Relaxed structures from a DFT study of P on Si's site near the interface of SiO2 on Si3N4

They can include metastable forms and reference structures, such as a clean host or a free molecule. Learned potentials proposed many of the starting structures, and made any amorphous part.

A periodic cell (H11N81O75PSi96, charge -1), relaxed in HSE06:
264
Lattice="11.3 0 0 0 11.3 0 0.0291 0.0511 25.4063" pbc="T T T"
O 6.36 10.191 0.173
N 1.872 6.502 0.288
Si 6.913 8.67 0.278
Si 3.213 9.766 0.297
O 9.01 5.906 0.355
N 10.746 7.868 0.429
O 10.469 10.601 0.363
Si 9.507 2.176 0.727
O 5.078 6.031 0.85
N 4.23 8.448 0.839
Si 1.07 2.129 0.851
N 1.685 9.276 0.857
O 10.874 2.865 1.126
Si 3.421 3.845 1.14
Si 6.119 4.817 1.069
N 3.782 11.165 1.072
N 8.189 3.052 1.299
Si 5.501 10.93 1.289
O 2.591 2.487 1.426
Si 10.026 6.617 1.393
N 6.208 1.076 1.618
N 5.04 3.55 1.632
N 9.172 0.805 1.888
Si 1.553 6.119 1.893
N 6.66 8.027 1.868
Si 10.641 11.178 1.903
N 11.226 5.516 1.957
Si 7.706 1.573 2.139
N 0.685 0.949 2.179
N 2.709 4.925 2.257
N 7.111 5.291 2.421
Si 5.057 8.476 2.399
Si 1.308 9.2 2.549
Si 5.448 2.219 2.673
Si 8.002 3.884 2.792
N 5.2 10.113 2.825
Si 7.408 6.927 2.944
N 9.164 7.093 2.89
H 10.282 9.087 2.924
N 11.005 9.794 2.856
Si 3.732 11.061 2.856
N 1.494 7.539 3.031
N 6.995 2.579 3.438
Si 10.991 4.59 3.384
H 3.61 6.969 3.466
N 2.385 10.189 3.494
N 4.253 1.312 3.594
N 0.903 3.427 3.704
N 9.485 3.844 3.698
N 4.42 7.522 3.693
Si 0.717 1.696 3.754
Si 2.407 4.237 3.783
H 9.718 1.779 4.009
N 10.484 1.3 4.448
Si 9.674 6.69 4.517
N 11.179 5.972 4.606
N 6.841 7.362 4.582
N 2.451 5.67 4.668
Si 1.354 6.901 4.666
N 1.941 1.143 4.899
N 3.434 3.526 4.967
Si 3.5 1.864 5.081
N 8.46 5.534 5.119
Si 5.255 7.2 5.147
Si 1.887 10.721 5.072
H 7.395 2.478 5.183
Si 9.052 3.989 5.416
N 0.328 10.399 5.666
Si 10.297 0.308 5.758
N 9.282 7.758 5.836
N 8.061 2.7 5.938
Si 3.309 4.984 5.915
Si 7.803 6.827 5.913
N 4.87 5.66 6.006
N 1.869 7.674 6.176
N 3.064 10.133 6.223
H 10.914 4.908 6.302
N 8.932 10.674 6.258
H 5.548 10.665 6.408
N 5.069 8.267 6.545
N 10.214 4.241 6.607
N 4.168 1.526 6.665
Si 3.355 8.512 6.765
Si 9.303 9.072 6.867
Si 4.271 11.123 6.947
N 10.732 0.837 7.312
N 2.28 5.154 7.336
Si 5.794 5.261 7.41
N 7.007 6.541 7.387
Si 0.357 10.626 7.363
Si 7.474 2.48 7.524
N 6.067 3.532 7.637
Si 1.835 6.779 7.703
N 7.699 9.15 7.718
Si 7.986 10.882 7.723
Si 6.331 8.124 7.827
N 6.802 0.857 7.901
N 10.761 9.274 7.941
N 1.633 0.191 8.133
Si 4.681 2.533 8.061
Si 10.267 3.774 8.208
N 0.6 3.14 8.27
N 3.166 7.678 8.301
Si 0.539 1.478 8.397
N 8.933 2.705 8.488
Si 1.969 4.055 8.602
N 4.217 10.832 8.68
N 4.906 5.532 8.831
N 3.277 3.082 8.867
N 0.596 6.941 8.919
Si 5.667 0.357 9.211
N 8.876 11.149 9.172
Si 0.248 8.591 9.28
Si 4.3 7.006 9.414
N 5.623 8.135 9.446
Si 2.6 10.954 9.414
Si 9.414 1.444 9.557
N 10.233 4.849 9.551
H 5.284 4.978 9.589
N 5.097 1.843 9.688
N 1.7 9.533 9.853
N 11.093 1.25 9.959
N 1.719 4.824 10.139
H 9.372 4.844 10.075
Si 0.255 5.73 10.172
N 6.468 10.639 10.286
Si 3.569 2.283 10.392
N 2.414 0.979 10.654
Si 8.054 11.169 10.659
Si 5.879 9.123 10.823
N 10.914 8.665 10.877
N 8.451 1.563 10.961
N 3.873 6.478 11.015
H 8.806 7.025 11.023
Si 2.934 5.008 11.326
Si 0.659 0.843 11.353
Si 1.182 9.195 11.446
N 3.667 3.459 11.697
N 11.177 6.236 11.818
Si 9.981 7.522 11.751
O 7.06 8.729 11.906
N 4.487 9.146 11.901
N 8.71 10.746 12.219
Si 3.774 7.615 12.3
N 0.957 10.659 12.259
N 2.048 8 12.385
Si 9.088 1.157 12.472
N 10.795 1.574 12.586
O 2.24 5.402 12.758
O 5.596 4.71 12.949
Si 1.161 6.601 12.913
Si 7.451 9.917 12.989
N 6.1 11.037 13.021
Si 4.511 3.507 13.247
N 9.606 8.141 13.307
Si 4.628 10.213 13.297
H 10.178 8.952 13.513
O 3.282 11.094 13.496
O 8.034 1.633 13.642
O 5.396 2.212 13.58
N 4.66 7.031 13.747
Si 1.721 10.727 13.774
Si 6.511 1.126 13.934
Si 6.005 5.936 13.922
O 7.453 6.724 13.896
Si 0.113 1.853 14.132
O 1.135 3.09 14.247
O 0.844 6.874 14.494
Si 8.412 7.916 14.515
O 0.972 0.565 14.6
O 3.575 3.694 14.605
N 7.574 9.421 14.645
O 1.523 9.415 14.664
N 4.858 9.523 14.884
O 10.226 2.05 15.186
Si 4.525 7.898 15.236
O 6.187 5.141 15.335
O 6.403 0.516 15.449
Si 2.229 3.277 15.442
Si 1.537 8.011 15.444
Si 6.284 10.18 15.625
O 3.054 7.614 15.816
O 9.121 7.724 15.952
O 2.407 1.87 16.281
O 5.63 7.375 16.332
O 1.552 4.372 16.48
Si 6.327 5.945 16.728
Si 10.232 1.947 16.791
O 10.53 5.797 16.888
O 0.834 8.237 16.87
O 8.741 1.54 17.181
O 6.113 9.976 17.237
O 0.083 0.939 17.287
O 7.825 6.083 17.335
Si 9.302 6.778 17.251
Si 1.689 0.884 17.41
Si 0.226 4.641 17.424
O 10.577 3.351 17.459
O 1.977 10.563 17.51
O 5.475 5.102 17.77
Si 1.235 9.225 18.108
O 4.652 2.798 18.515
Si 7.962 1.78 18.566
O 7.259 3.238 18.616
Si 5.815 10.769 18.632
O 6.825 0.691 18.701
O 9.645 7.511 18.665
O 11.11 9.666 18.744
O 4.369 0.17 18.831
O 2.242 1.559 18.774
Si 5.793 3.909 18.802
O 0.607 4.969 18.939
Si 3.79 1.634 19.243
O 2.117 8.355 19.18
Si 9.98 8.838 19.562
O 9.035 1.487 19.723
O 8.564 9.578 19.769
O 6.04 9.817 19.925
O 5.76 4.64 20.228
O 3.804 6.496 20.292
Si 2.49 7.442 20.499
Si 0.725 4.939 20.553
O 3.824 2.049 20.798
O 1.83 3.813 20.878
O 1.262 6.442 20.899
Si 7.371 9.821 20.857
O 10.594 8.745 21.068
Si 4.83 5.571 21.171
Si 8.953 0.978 21.259
O 10.628 4.539 21.318
O 7.651 11.306 21.495
O 10.225 0.052 21.606
Si 3.082 3.193 21.687
O 2.857 8.462 21.706
O 8.933 2.393 22.046
O 4.037 4.456 22.047
O 5.776 6.522 22.042
O 7.274 8.678 21.993
Si 10.841 9.961 22.152
O 1.123 10.28 22.333
Si 10.046 3.51 22.48
O 11.308 2.614 22.888
Si 6.823 7.395 22.909
O 2.611 2.406 22.992
Si 2.187 9.226 22.958
O 8.102 6.46 23.266
O 10.142 9.486 23.517
O 9.343 4.297 23.709
O 1.249 8.191 23.774
Si 1.263 2.438 23.876
O 3.745 6.741 24.038
O 3.225 9.844 24.046
Si 8.341 5.348 24.437
P 2.55 5.646 24.356
N 6.173 7.833 24.425
H 9.436 1.753 24.752
O 1.134 1.178 24.905
O 1.26 3.535 25.03
O 6.919 4.778 25.006
O 3.503 4.545 25.062
Si 9.987 9.287 25.114
Si 4.765 7.246 25.196
Si 1.095 8 25.366
O 8.48 8.877 25.375

A periodic cell (H11N81O75PSi96, charge -1), relaxed in HSE06:
264
Lattice="11.3 0 0 0 11.3 0 0.0291 0.0511 25.4063" pbc="T T T"
O 8.456 8.879 0.01
N 1.819 6.466 0.249
O 6.346 10.191 0.165
O 9.004 5.915 0.349
Si 6.912 8.671 0.279
Si 3.218 9.751 0.3
N 10.742 7.876 0.43
O 10.517 10.608 0.368
Si 9.588 2.19 0.711
N 4.239 8.45 0.844
O 5.06 6.04 0.861
N 1.688 9.262 0.86
Si 1.097 1.943 0.997
O 11.016 2.851 1.031
Si 3.437 3.89 1.104
Si 6.109 4.842 1.064
N 3.771 11.168 1.081
N 8.276 3.069 1.289
Si 5.5 10.938 1.282
O 2.545 2.554 1.35
Si 10.025 6.617 1.385
N 6.231 1.081 1.594
N 5.039 3.552 1.619
N 9.217 0.829 1.885
Si 1.538 6.104 1.861
N 6.668 8.033 1.874
Si 10.618 11.124 1.93
N 11.211 5.501 1.963
Si 7.735 1.594 2.1
N 2.711 4.929 2.248
N 0.697 0.864 2.256
N 7.117 5.293 2.414
Si 5.063 8.477 2.393
Si 1.315 9.176 2.548
Si 5.462 2.222 2.65
Si 8.025 3.897 2.777
N 5.211 10.118 2.823
Si 7.412 6.93 2.942
N 9.169 7.092 2.892
H 10.287 9.023 2.926
N 10.994 9.749 2.872
Si 3.739 11.047 2.86
N 1.493 7.519 3.021
N 7.015 2.588 3.4
Si 10.999 4.593 3.399
H 3.611 6.979 3.456
N 2.387 10.174 3.501
N 4.251 1.319 3.573
N 0.913 3.413 3.697
N 9.498 3.836 3.704
N 4.421 7.529 3.693
Si 0.72 1.692 3.823
Si 2.421 4.236 3.771
H 9.726 1.825 4.055
N 10.478 1.298 4.466
Si 9.676 6.687 4.517
N 11.183 5.966 4.614
N 6.842 7.357 4.582
N 2.453 5.661 4.665
Si 1.36 6.894 4.659
N 1.958 1.131 4.917
N 3.441 3.521 4.961
Si 3.519 1.861 5.077
N 8.46 5.529 5.114
Si 5.256 7.198 5.144
Si 1.894 10.704 5.079
H 7.394 2.474 5.178
Si 9.049 3.987 5.418
N 0.329 10.4 5.668
Si 10.29 0.298 5.771
N 9.283 7.751 5.839
N 8.059 2.693 5.932
Si 3.311 4.979 5.914
Si 7.803 6.821 5.912
N 4.87 5.656 6.005
N 1.873 7.667 6.17
N 3.068 10.124 6.229
H 10.9 4.918 6.311
N 8.928 10.664 6.262
H 5.551 10.655 6.411
N 5.073 8.26 6.546
N 10.208 4.24 6.611
N 4.181 1.521 6.661
Si 3.36 8.502 6.766
Si 9.303 9.063 6.872
Si 4.276 11.117 6.95
N 10.73 0.829 7.319
N 2.279 5.148 7.332
Si 5.794 5.257 7.41
N 7.01 6.533 7.387
Si 0.36 10.621 7.368
Si 7.474 2.473 7.522
N 6.069 3.528 7.634
Si 1.834 6.774 7.7
N 7.701 9.141 7.723
Si 7.985 10.874 7.73
Si 6.333 8.115 7.83
N 6.803 0.851 7.901
N 10.764 9.268 7.94
N 1.636 0.19 8.132
Si 4.683 2.53 8.061
Si 10.266 3.769 8.211
N 0.599 3.135 8.266
N 3.166 7.671 8.299
Si 0.539 1.474 8.401
N 8.932 2.698 8.485
Si 1.969 4.051 8.6
N 4.218 10.832 8.682
N 4.905 5.527 8.829
N 3.276 3.076 8.862
N 0.595 6.936 8.916
Si 5.667 0.355 9.213
N 8.878 11.142 9.174
Si 0.251 8.586 9.281
Si 4.299 7.001 9.414
N 5.622 8.13 9.446
Si 2.6 10.953 9.416
Si 9.414 1.439 9.558
N 10.232 4.843 9.553
H 5.282 4.973 9.588
N 5.099 1.843 9.688
N 1.701 9.53 9.852
N 11.092 1.247 9.959
N 1.718 4.82 10.136
H 9.372 4.839 10.079
Si 0.254 5.727 10.172
N 6.468 10.635 10.283
Si 3.569 2.281 10.392
N 2.413 0.979 10.652
Si 8.054 11.165 10.662
Si 5.877 9.121 10.823
N 10.914 8.663 10.876
N 8.45 1.56 10.959
N 3.87 6.476 11.012
H 8.805 7.028 11.023
Si 2.931 5.007 11.325
Si 0.657 0.842 11.355
Si 1.181 9.194 11.446
N 3.666 3.459 11.694
N 11.175 6.235 11.816
Si 9.98 7.522 11.752
O 7.059 8.73 11.905
N 4.484 9.146 11.896
N 8.708 10.745 12.221
Si 3.773 7.614 12.298
N 0.956 10.658 12.258
N 2.047 7.998 12.381
Si 9.086 1.158 12.473
N 10.794 1.574 12.583
O 2.237 5.401 12.756
O 5.596 4.713 12.937
Si 1.159 6.601 12.913
Si 7.446 9.919 12.99
N 6.095 11.04 13.015
Si 4.512 3.512 13.245
N 9.606 8.144 13.307
Si 4.625 10.214 13.294
H 10.183 8.952 13.515
O 3.281 11.098 13.491
O 8.031 1.633 13.64
O 5.395 2.216 13.577
N 4.659 7.031 13.739
Si 1.721 10.73 13.774
Si 6.506 1.127 13.933
Si 6.009 5.939 13.91
O 7.454 6.732 13.879
Si 0.115 1.858 14.127
O 1.142 3.091 14.232
O 0.84 6.877 14.492
Si 8.408 7.92 14.513
O 0.969 0.567 14.597
O 3.576 3.705 14.601
N 7.568 9.424 14.644
O 1.525 9.414 14.657
N 4.853 9.522 14.877
O 10.227 2.065 15.177
Si 4.522 7.896 15.231
O 6.205 5.143 15.318
O 6.395 0.515 15.446
Si 2.227 3.287 15.436
Si 1.534 8.013 15.443
Si 6.275 10.18 15.626
O 3.051 7.61 15.809
O 9.107 7.73 15.953
O 2.406 1.882 16.275
O 5.629 7.371 16.321
O 1.54 4.38 16.467
Si 6.326 5.94 16.717
Si 10.227 1.959 16.783
O 10.521 5.81 16.878
O 0.832 8.248 16.866
O 8.734 1.547 17.16
O 6.093 9.976 17.236
O 0.08 0.955 17.279
O 7.817 6.086 17.34
Si 9.293 6.786 17.254
Si 1.686 0.898 17.406
Si 0.216 4.652 17.415
O 10.564 3.365 17.45
O 1.971 10.577 17.498
O 5.46 5.08 17.731
Si 1.232 9.24 18.104
Si 7.957 1.781 18.548
O 4.649 2.81 18.559
O 7.257 3.24 18.606
Si 5.804 10.774 18.633
O 6.819 0.693 18.679
O 9.64 7.522 18.666
O 11.105 9.676 18.739
O 4.362 0.178 18.841
O 2.237 1.571 18.77
Si 5.797 3.923 18.799
O 0.596 4.986 18.927
O 2.123 8.381 19.17
Si 3.778 1.638 19.264
Si 9.976 8.851 19.564
O 9.037 1.481 19.697
O 8.559 9.588 19.769
O 6.037 9.824 19.925
O 5.801 4.71 20.194
O 3.807 6.529 20.28
Si 0.723 4.969 20.541
Si 2.491 7.469 20.494
O 3.787 2.035 20.823
O 1.838 3.851 20.855
O 1.252 6.476 20.872
Si 7.368 9.838 20.858
Si 4.848 5.611 21.149
O 10.59 8.768 21.071
Si 8.946 0.996 21.241
O 10.626 4.564 21.309
O 7.642 11.33 21.48
O 10.214 0.072 21.605
Si 3.086 3.234 21.676
O 2.849 8.493 21.698
O 8.909 2.423 22.003
O 4.083 4.466 21.996
O 5.788 6.563 22.023
O 7.279 8.712 22.01
Si 10.839 9.986 22.153
O 1.118 10.304 22.339
Si 10.022 3.533 22.458
O 11.257 2.612 22.893
Si 6.822 7.419 22.913
O 2.593 2.532 23.015
Si 2.181 9.24 22.958
O 8.103 6.48 23.263
O 10.126 9.519 23.52
O 9.309 4.3 23.695
O 1.216 8.227 23.767
Si 1.235 2.737 23.866
O 3.726 6.771 24.04
O 3.213 9.863 24.054
P 2.412 5.538 24.286
Si 8.33 5.362 24.428
N 6.186 7.826 24.442
H 9.493 1.755 24.746
O 1.175 4.113 24.661
O 1.195 1.452 24.888
O 3.499 4.526 25.014
O 6.916 4.784 25.012
Si 9.994 9.296 25.113
Si 4.735 7.237 25.168
Si 1.095 7.985 25.349
